{"compound": "hydroxylated (-111) surface of monoclinic HfO2, bearing 2.3 terminal and 2.3 bridging OH groups per square nanometre", "system": "reaction O-H* + O-Zr(NMe2)3* → (O)2Zr(NMe2)2* + HNMe2 (later ligand exchange; following O-H* + Zr(NMe2)4 → O-Zr(NMe2)3* + HNMe2; the grafted Zr is bonded to two O of the surface), slab model with a 1.31 nm² lateral cell", "method": "HSE06-D3(BJ)//r²SCAN+rVV10", "remark": "r2SCAN+rVV10 missed its lab check on barriers; other bonds change too", "reverse activation barrier measured from the adsorbed final state [eV]": 0.80}
{"compound": "one adsorbed Ti atom on a (111)-oriented Au substrate compressed by 1.5% along both in-plane directions", "method": "r²SCAN+rVV10", "remark": "the adatom is metastable, as it's lower once it enters or rearranges the surface", "shortest adatom–Au bond length at the global-minimum site [angstrom]": 2.55, "height h at the preferred adsorption site, above the top atom of the clean surface [angstrom]": 1.89, "Bader charge at the lowest-energy site [e]": 1.24, "size of the adatom's Hirshfeld spin moment at its lowest-energy binding site [Bohr magnetons]": 1.81}
{"compound": "reaction Ir(CH2CHCHCH2)(Cp)* → Ir(Cp)* + CH2CHCHCH2* on Ir(211) precovered with 7.7 CO per nm²", "system": "slab area 1.82 × 10⁻¹⁴ cm² per cell", "method": "harmonic transition-state theory on RPBE//rev-vdW-DF2", "remark": "the saddle has no imaginary mode on a rigid slab; may be too fast, as any rise to the separated fragments isn't counted", "log₁₀ of the reaction probability per gas-surface collision at 300 °C, without blocking by the layer": -16.2}
{"compound": "monoclinic P21/c ZrO2 co-doped with Si (3.12%) and Ce (3.12%) on the cation sublattice", "system": "stress-free, Zr30SiCeO64 SQS supercell, one configuration", "method": "r2SCAN", "remark": "not checked against measurements", "E − E_Pca2_1 [meV per formula unit]": -46.9}
{"compound": "amorphous Ga-Zn oxide (Ga:Zn = 1:5)", "system": "O atom (bonded to 4 Zn; 2.46 Å from the defect) at an O vacancy holding one H (charge -1; as H on metal; the missing O was bonded to 1 Ga and 3 Zn; nearest metals Ga at 1.6 Å, Zn at 1.7 Å, Zn at 2.1 Å, Zn at 2.2 Å and Zn at 3.0 Å)", "method": "HSE06 on r²SCAN geometries", "remark": "such values missed their lab check; a learned potential made the glass; it may ionize in a larger cell; metals trap two of the electrons, and in HSE06 such forms are almost never as stable as charge +1", "¹⁷O C_Q [MHz]": 2.39}
{"compound": "the gas-phase ligand exchange MoOF4 + BCl3 → MoOClF3 + BCl2F", "method": "ωB97X-D3(BJ)", "S(TS) − ΣS(isolated starting reactants) at 298 K and 1 bar for step 1 of 2 on the singlet path [J/(mol K)]": -166.6, "ZPE correction to the TS enthalpy relative to the isolated reactants (singlet surface, step 1 of 2) [kJ/mol]": 1.3}
{"compound": "clean Ge(111)-(2×2) adatom reconstruction", "system": "reaction SiHCl3(g) → SiCl3* + H* (dissociative adsorption; SiCl3 goes to the Ge rest atom and H to the Ge adatom) at an adatom and the nearest rest atom (bare Ge and bare Ge), slab model with a 1.66 nm² lateral cell", "method": "r²SCAN+rVV10", "transition-state interatomic distance of the Si–Ge bond made in the reaction [angstrom]": 2.48, "transition-state interatomic distance of the H–Ge bond made in the reaction [angstrom]": 2.31, "R(Si-H) in the transition-state geometry, bond broken [angstrom]": 1.55, "lower limit of the transition-state imaginary frequency [cm⁻¹]": 35}
{"compound": "H-terminated Si(110) (one H per surface Si atom)", "system": "reaction Si-H* + InMe3 → Si-InMe2* + CH4 (ligand exchange on a hydrogen-ended surface), simulation box cross-sectional area: 1.25 nm2", "method": "transition-state theory on HSE06-D3(BJ)//r²SCAN+rVV10", "remark": "not checked against measurements", "log10 k for the surface reaction of the adsorbed reactant (k in s⁻¹, 300 °C)": 1.4, "log10 k for the surface reaction of the adsorbed reactant (k in s⁻¹, 400 °C)": 3.0}
{"compound": "amorphous indium-gallium oxide (1:1 In:Ga)", "system": "O atom (bonded to 2 In and 1 Ga; 3.82 Å from the defect) at interstitial H (charge -1; as a hydroxyl; nearest metals Ga at 2.4 Å, In at 2.7 Å, In at 2.8 Å, Ga at 3.0 Å and Ga at 3.1 Å)", "method": "r2SCAN", "remark": "such values missed their lab check; a learned potential made the glass; it may ionize in a larger cell; metals trap two of the electrons, and in HSE06 such forms are almost never as stable as charge +1", "¹⁷O C_Q [MHz]": 4.86, "η (EFG)": 0.42}
{"compound": "Re at the Σ5 (210)[001] symmetric tilt grain boundary in fcc Cu", "system": "one solute atom per 0.86 nm²", "method": "r2SCAN", "remark": "only its sign was checked against measurements", "solute-induced change in the work of separation per solute atom in the Rice-Wang model, lowest-energy site on either fracture surface (negative = embrittling) [eV]": -0.20, "ΔW_sep (solute at its lowest-energy fracture-surface site) [J/m2]": -0.04}
{"compound": "InGaZnO4 in the amorphous state", "system": "O atom (bonded to 1 In, 1 Ga and 2 Zn; 3.83 Å from the defect) at interstitial H (charge -1; as a hydroxyl; nearest metals Ga at 2.6 Å, Ga at 2.7 Å, In at 2.9 Å, Ga at 3.0 Å and Ga at 3.4 Å)", "method": "r2SCAN", "remark": "not checked against measurements; a learned potential made the glass; metals trap two of the electrons, and in HSE06 such forms are almost never as stable as charge +1; includes a lasting rearrangement of the glass; without the cell's charged background, about 0.2 eV higher per unit of positive charge; with the core hole its sign may differ", "initial-state O 1s core-level shift (CLS) from the mean O binding energy in the defect-free film [eV]": -0.32, "initial-state O 1s core-level binding energy shift relative to the same atom in the defect-free structure [eV]": -0.35}
{"compound": "the aqueous cleavage of the Si-N bond of Si(NH2)2(OH)-NH2 (a cluster model of silicon nitride) by H3PO4 with H3O⁺", "system": "3 further explicit waters, etchant at 1 mol/L, its parts already together, associative path", "method": "r²SCAN-D4/SMD//B3LYP-D4", "remark": "this method missed its lab check; ωB97M-V's Si-N barriers are far below those from measured etch rates", "Δ‡G at 25 °C (greatest increase from the reactants or any preceding local minimum) [kJ/mol]": 42.5, "log10(k_Eyring/s⁻¹) per bond at 25 °C with 1 mol/L pre-associated etchant": 5.3}
{"compound": "surface reaction NiCl2(ads) → NiCl(ads) + Cl(ads) on Ni/Si-terminated NiSi(111) initially covered with CH3 at 5.2 per nm²", "system": "slab area 1.16 × 10⁻¹⁴ cm² per cell", "method": "optB88-vdW//rev-vdW-DF2", "remark": "the same calculation in rev-vdW-DF2 missed its lab check on clean surfaces' barriers; the barrier may be too high, as the path starts above the reactants' lowest state; the layer rearranges into a higher form than its reference, and a lower one may exist", "E_a of the reverse step, with the products adsorbed apart as the reference [eV]": 0.76, "E_a,app (from the gas-phase reactant) [eV]": -2.57, "transition-state destabilization relative to the clean surface, both energies referenced to the gas (positive = less stable) [eV]": 1.25}
{"compound": "(0001)-oriented β-Si3N4 covered by NH2 and NH species at respective areal densities of 6.0 and 6.0 per nm²", "system": "etch step (*N)2(*NH)SiCl + HF(g) + H2O(g) → (*N)2SiClF···*NH2 + H2O(g) (HF adding across the Si-N back bond (to *NH), with H2O as the proton's relay), simulation box with 1.50 nm² in-plane area", "method": "HSE06-D3(BJ)//r²SCAN+rVV10 with a CCSD(T) cluster correction", "remark": "not checked against measurements", "simultaneous adsorption energy of both reactant molecules (below zero when bound) [eV]": -1.31, "reaction energy from separated reactants to adsorbed products [eV]": 0.25}
{"compound": "the product complex of the gas-phase abstraction Ru(EtCp)2 + F → Ru(cyclo[C(CHCH3)CHCHCHCH])(EtCp) + HF", "system": "doublet", "method": "ωB97M-V//ωB97X-D3(BJ)", "remark": "not checked against measurements", "ΔH(298 K) relative to separated reactants [kJ/mol]": -213.7}
{"compound": "gaseous Pb(C11H21Si2)2 (C11H21Si2 has SMILES C[Si](C)(C)c1cc[c-]([Si](C)(C)C)c1)", "system": "from the crystalline phase in P21/c with Z_prim = 4", "method": "rev-vdW-DF2", "total dipole moment μ_tot [D]": 0.41, "average length of the Pb–C bonds [angstrom]": 2.786}
{"compound": "hydroxylated α-cristobalite SiO2(101) (single silanols, 4.9 OH/nm²)", "system": "C atom (in C7H9Mn; bonded to 2 H and 2 C) of the adsorbed product of the step O-H* + Mn(EtCp)2 → O-Mn(EtCp)* + EtCpH, adsorbed at an areal density of 0.61/nm²", "method": "r²SCAN on r²SCAN+rVV10 geometries", "remark": "the product may have lower forms", "Bader atomic charge q(C) in the electronic ground state [e]": 0.08, "Bader charge on C in the core-hole state, including the charge of the hole [e]": -1.06, "Bader electron gain ΔN of the adsorbate in response to core ionization (overestimates the transferred charge)": 0.07}
{"compound": "polar orthorhombic (Pca21) HfO2 with Y on 6.25% of the cation sites and Ta on 6.25% of the cation sites", "system": "(001)-oriented film at 0% epitaxial strain, biaxial, one Hf28Y2Ta2O64 special quasirandom structure, uniform switching in which polar layers become spacers and vice versa", "method": "r2SCAN", "remark": "not checked against measurements", "energy barrier for polarization reversal [meV per formula unit]": 70.6, "energy offset of the reversed-polarization state from the starting state, without dopant migration [meV per formula unit]": -2.0, "ferroelectric polarization P_s along c, half of the total reversal 2P_s [μC/cm²]": 51.4}
{"compound": "TiCpCl3 adsorbed on Al-terminated γ-TiAl(110) precovered with 6.6 H per nm²", "system": "slab area 1.37 × 10⁻¹⁴ cm² per cell", "method": "r²SCAN+rVV10//rev-vdW-DF2", "remark": "the same calculation in rev-vdW-DF2 missed its lab check on clean surfaces; the energy of spin polarization is rev-vdW-DF2's; the layer rearranges into a lower form than its reference; the slab's lower magnetic state isn't used", "chemisorption or physisorption energy (negative if bound) [eV]": -1.85}
{"compound": "the reaction 2 Ni(acac)2(g) + 7/2 [Al(N(CH3)2)3]2(g) + 13/2 H2(g) → Ni2Al3(s) + 4 Al(N(CH3)2)2(acac)(g) + 13 HN(CH3)2(g)", "system": "acac: acetylacetonate", "method": "ωB97M(2) with measured sublimation enthalpies and rev-vdW-DF2's formation energy of the solid", "remark": "the same calculation in ωB97M-V missed its lab check", "ΔH_r at 298 K [eV]": 0.62}
{"compound": "thermal ALD of TiSi2 on Si/Ti-terminated C54-TiSi2(131) (axes a < b < c) from TiBr4, then SiH4", "system": "doses: 10 Pa for 2 s then 100 Pa for 10 s, with 5 s purges", "method": "a mean-field microkinetic model on r²SCAN+rVV10//rev-vdW-DF2 (worse than guessing on published processes)", "remark": "this model missed its lab check; some by-products' volatility is assumed; saturation is unsure, as dense layers rebuild the surface; no growth of TiSi2; that may be false, as this functional puts deposition too far uphill", "net Si atom uptake per ALD cycle at 400 °C [atoms/nm²]": 0.037, "net Ti atom uptake per ALD cycle at 400 °C [atoms/nm²]": 0.019}
{"compound": "HZO (HfZrO4)", "space_group": "#2", "system": "Rh-on-Hf substitution (Rh_{Hf}), alloy with an ordered atomic arrangement", "method": "HSE06", "remark": "less sure for a partly filled d or f shell; a charge may not be stable; an unsure finite-size correction; the host's gap may be too narrow", "(3-/5-) defect level above the top of the valence band [eV]": 5.19, "(3-/5-) defect level below the bottom of the conduction band [eV]": 0.26}
{"compound": "unsupported (-111) nanosheet comprising 6 cationic layers of m-Hf0.5Zr0.5O2 (P21/c)", "system": "Hf and Zr in alternate planes, with 2 H2O taken up on each face, doped with 1 Ti for Hf per 44 Å² cell, dopants in the outermost cation layer at the face with the higher vacuum level before doping", "method": "one-shot HSE06 on r²SCAN+rVV10 orbitals and geometries", "remark": "the same calculation in r2SCAN+rVV10 missed its lab check", "segregation energy ΔE_seg with respect to the slab's middle layers (negative values favour segregation) [eV per Ti]": -0.148}
{"compound": "amorphous indium-zinc oxide (1:5 In:Zn)", "system": "O atom (neighbours Zn at 1.89 Å (which has 3 O), Zn at 1.98 Å (4 O), Zn at 2.13 Å (4 O), Zn at 2.15 Å (4 O); 1.61 Å from the defect) at an O vacancy (charge +2; the missing O was bonded to 4 Zn; nearest metals Zn at 1.9 Å, Zn at 1.9 Å, Zn at 2.1 Å, Zn at 2.3 Å and Zn at 3.4 Å)", "method": "r²SCAN with a full core hole", "remark": "such values missed their lab check; a learned potential made the glass; includes a lasting rearrangement of the glass", "O K-edge XANES onset shift (same atom, with defect minus without) [eV]": 0.15, "O K-edge XAS centroid shift vs. the same atom in the defect-free structure [eV]": -0.25}
{"compound": "bixbyite In2O3", "space_group": "Ia-3", "system": "N on O's site next to Ti on In's site, charge +2, on the In site with 6 O at 2.13 to 2.23 Å, atom: O with 1 N at 1.51 Å, 1 Ti at 1.99 Å and 2 In at 2.46 to 2.48 Å, 1.5 Å from the defect", "method": "r2SCAN", "ground-state q_Bader(O) [e]": -0.89, "O Bader charge variation ΔQ with respect to the perfect lattice [e]": 0.40}
{"compound": "clean AlN(10-10) surface", "system": "etch step CF3I(g) → CF2 (on 1 Al) + F (on 1 Al) + I (on 1 Al), where the CF2 is held only through its F, with no bond from its C to the surface (CF3I breaking its C-I bond), simulation box with 0.93 nm² in-plane area", "method": "RPBE//r²SCAN+rVV10", "remark": "not checked against measurements", "pre-reaction adsorption energy (negative = favorable) [eV]": -0.49}
{"compound": "O interstitial near SiO2 on both polar faces of Al0.25Ga0.75N", "system": "5.1 Å into the Al0.25Ga0.75N from interface 2, the N face, (000-1), of Al0.25Ga0.75N against SiO2, bonded to 2 Al + 2 Ga at charge +2, bonded to 3 Al at charge -2", "method": "HSE06", "remark": "one site in one model; the defect moves or rebonds away from this site", "net spin moment of the cell at charge +1 [Bohr magnetons]": 1, "O–Al bond length, the shortest bond of the O atom, in charge state +1 [angstrom]": 1.883, "intrinsic atomic orbital (IAO) partial charge of O in charge state +1 [e]": -0.77, "largest Hirshfeld-projected spin on any one atom, an N atom, charge state +1 [Bohr magnetons]": 0.49}
{"compound": "HfCpNCl adsorbed on Hf/N-terminated HfN(100)", "method": "rev-vdW-DF2", "hafnium–chlorine bond length in the adsorbate [angstrom]": 2.51, "hafnium–nitrogen bond length in the adsorbate [angstrom]": 1.90}
{"compound": "the product complex of the gas-phase protolysis Rh(MeCp)(chd) + CH3SH → Rh(CH3S)(chd) + MeCpH", "system": "singlet; MeCpH: 1-methylcyclopentadiene, chd: 1,3-cyclohexadiene", "method": "ωB97X-D3(BJ)", "length of the Rh–C bond that is cleaved in the reaction [angstrom]": 2.14, "Rh-C MBO (bond broken on reaction)": 2.07, "length of the H–S bond that is cleaved in the reaction [angstrom]": 2.55, "H-S MBO (bond broken on reaction)": 0.00, "separation of the rhodium and sulfur atoms between which the reaction forms a bond [angstrom]": 2.39, "bond order (Mayer) of the Rh–S bond formed on going from reactants to products": 0.82}
{"compound": "hydrolysis of the Si–N bond in the silicon nitride cluster model SiF3-NHSiH3 by water in aqueous solution", "system": "associative reaction in pure water with 4 more waters included explicitly", "method": "ωB97M-V/C-PCM//B3LYP-D4", "remark": "this method missed its lab check", "Gibbs energy change ΔG for forming the prereaction complex from the separated reactants at 25 °C [kJ/mol]": 28.6, "Gibbs free energy of the first intermediate (adduct) relative to the separated reactants at 25 °C [kJ/mol]": 21.8, "free energy of intermediate 2 (an adduct) with respect to the isolated reactants at 25 °C [kJ/mol]": 22.3, "Gibbs free energy of TS3 (H transfer) relative to the separated reactants at 25 °C [kJ/mol]": 19.1, "Gibbs energy ΔG at 25 °C of the third intermediate (an adduct) referenced to infinitely separated reactants [kJ/mol]": -5.7, "Gibbs free energy change from the separated reactants to the product complex at 25 °C [kJ/mol]": -37.4}
{"compound": "bare (110) face of GaP", "system": "reaction As(CH3)3(g) → As(CH3)2* + CH3* (dissociative adsorption; As(CH3)2 goes to the P atom and CH3 to the Ga atom) at two bonded surface atoms (bare Ga and bare P), simulation box cross-sectional area: 1.25 nm2", "method": "r²SCAN+rVV10", "remark": "its k-points omit Γ, so the gap may be too wide", "energy of the slab's highest occupied state with respect to vacuum prior to reaction [eV]": -5.79, "E_LUMO − E_vac of the slab before reaction [eV]": -3.92}
{"compound": "tin atom replacing aluminum at the Σ3 [1-10](111) symmetric tilt grain boundary in RuAl of CsCl type", "system": "0.62 nm² per solute atom", "method": "r2SCAN", "remark": "not checked against measurements", "segregation energy at the most stable site, relative to a substitutional site in bulk RuAl (negative = favorable segregation) [eV]": -0.29}